First-principles data

r²SCAN gives Rb2MgH4 (Pnma) an electron DOS effective mass of 1.9 m0, an effective density of states for electrons at T = 300 K of 6.7e+19 per cm³, an E_CB2 − E_CB1 of 0.00 eV, a hole mass of 2.6 m0, a mh* (DOS) of 4.5 m0 and a 300 K effective density of valence-band states NV of 2.4e+20 per cm³.
r2SCAN+U+rVV10 predicts that MnAl2I6Cl2 (C2/m) has a principal EFG component Vzz at the Mn site of 2.43 ×10²¹ V/m², a (Vxx − Vyy)/Vzz at the Mn site of 0.09, an absolute value of the nuclear quadrupole coupling constant of manganese of 19.4 MHz, a maximum manganese nuclear quadrupole resonance (NQR) frequency of 5.81 MHz, a principal EFG component Vzz at the Al site of -1.01 ×10²¹ V/m² and a (Vxx − Vyy)/Vzz at the Al site of 0.65.
r2SCAN+rVV10 predicts that K2NaTlBr4 (P2/m) has an E(VB) − E(VB−1) of 0.99 eV.
r2SCAN+rVV10 gives Sc4CBr4Cl (C2/m) a real part of the dielectric constant at a wavelength of 633 nm of 4.5 and an ε2 at 633 nm of 6.7.
r2SCAN+rVV10 shifted to the HSE06 gap predicts that BiOAt (P4/nmm) has a refractive index in the long-wavelength limit of 2.86, an ε_inf of 8.19, an index of refraction at 589 nm of 3.27, a Δn (long-wavelength limit) of 0.266, an optical birefringence at 589 nm of 0.478 and a lowest photon energy with direct absorption coefficient α_dir ≥ 1 μm⁻¹ of 2.04 eV.
r²SCAN predicts that Sr5Zn2Sn (I4/mcm) has a Zn–Zn nearest-neighbor distance of 2.50 angstrom, a closest Sr–Zn contact distance of 3.41 angstrom and a closest Sr–Sn contact distance of 3.54 angstrom.
r²SCAN gives TaRhZn (P63/mmc) a DOS(EF) (with SOC) of 0.62 per eV per atom and an E_coh (SOC) of 5.14 eV atom⁻¹.
r²SCAN predicts that Sr8Au3In4N5 (Immm) has a real part of the dielectric constant at a wavelength of 633 nm of 8.9 and an ε2 at 633 nm of 13.
r²SCAN predicts that Bi2GeO5 (Cm) has an elastic constant C11 of 91.7 GPa, an elastic constant C12 of 48.5 GPa, an elastic constant C13 of 39.0 GPa, an elastic constant C22 of 109 GPa, an elastic constant C23 of 36.0 GPa and an elastic constant C33 of 57.9 GPa.
r²SCAN gives Ta5VRu6 (Immm) a mean Bader charge on tantalum atoms of 1.24 e, a mean Bader charge on vanadium atoms of 0.92 e and a mean Bader charge on ruthenium atoms of -1.19 e.
r²SCAN predicts that Ba2NbO4 (Pnma) has an average atomic basin volume of barium from Bader analysis of 24.5 Å³, an average atomic basin volume of niobium from Bader analysis of 16.4 Å³ and an average atomic basin volume of oxygen from Bader analysis of 15.8 Å³.
r2SCAN+rVV10 predicts that ZrTeSe (P3m1) has a 4d-projected local density of states at the Fermi level per eV per zirconium atom of 0.13, a 5s-projected local density of states at the Fermi level per eV per tellurium atom of 0.001, a 5p-projected local density of states at the Fermi level per eV per tellurium atom of 0.023 and a 4p-projected local density of states at the Fermi level per eV per selenium atom of 0.030.
r2SCAN shifted to the HSE06 gap gives Ag2MgP2S6 (C2/c) a refractive index in the long-wavelength limit of 2.39, an ε_inf of 5.69, an index of refraction at 589 nm of 2.50, a Δn (long-wavelength limit) of 0.325, an optical birefringence at 589 nm of 0.379 and an Abbe no. of 16.
r2SCAN+rVV10 gives AsS2 (P-1) a hull distance of 78 meV/atom, a cohesive energy of the solid of 3.14 eV atom⁻¹ and a ρ_calc of 3.18 g cm⁻³.
r2SCAN shifted to the HSE06 gap gives Na4CuAuP2 (C2/m) a nc(589 nm) of 1.57, a nb(589 nm) of 2.76 and a n (E ∥ a, λ = 589 nm) of 3.59.
r2SCAN+rVV10 shifted to the HSE06 gap gives C10H20O4 (P-1) a lowest photon energy with direct absorption coefficient α_dir ≥ 1 μm⁻¹ of 7.26 eV, a calculated absorption onset relative to the band gap of 0.25 eV, a lowest photon energy with direct absorption coefficient α_dir ≥ 10 μm⁻¹ of 8.04 eV, a direct absorption coefficient at 589 nm of 0.00 per μm and a limiting efficiency of a 0.5-micrometre-thick solar cell based on the direct absorption spectrum of 0.0 %.
r2SCAN+U predicts that BaCu4VO(PO4)4 (P4212) has a hull distance of 0.0 meV/atom and a ρ_calc of 4.24 g cm⁻³.
r²SCAN gives Sc4SbN3 (P63/mmc) an average atomic basin volume of scandium from Bader analysis of 9.7 Å³, an average atomic basin volume of antimony from Bader analysis of 29.2 Å³ and an average atomic basin volume of nitrogen from Bader analysis of 14.8 Å³.
r²SCAN gives Mg2AgAu2 (P4/mbm) an average atomic basin volume of magnesium from Bader analysis of 5.9 Å³, an average atomic basin volume of silver from Bader analysis of 22.6 Å³ and an average atomic basin volume of gold from Bader analysis of 28.8 Å³.
r²SCAN gives Mn4Pd15Bi (P4/mmm) a DOS(EF) (with SOC) of 0.63 per eV per atom.
r2SCAN+rVV10 predicts that Cs2Y2Bi2S (I4/mmm) has an interband imaginary permittivity ε″ at 3 eV of 7.4 and an interband imaginary permittivity ε″ at 5 eV of 5.3.
r²SCAN predicts that AuInP2 (C2/m) has a density of states at the Fermi level of 0.20 per eV per atom.
r2SCAN+rVV10 predicts that C15H11NO4S (P-1) has a mh* at 8° from [1−1−1] of 4.8 m0 and a m* of holes at 17° from the normal to (100) of 12 m0.
r²SCAN gives Ba3Sr4Sn4 (Immm) a number of electrons in occupied 5p states per Ba atom of 6.0, a centre of gravity of the occupied Ba 5p states with respect to the top of the valence band of -14.36 eV, a number of electrons in occupied 5s states per Sn atom of 1.7, a centre of gravity of the occupied Sn 5s states with respect to the top of the valence band of -6.55 eV, a number of electrons in occupied 5p states per Sn atom of 4.2 and a centre of gravity of the occupied Sn 5p states with respect to the top of the valence band of -1.13 eV.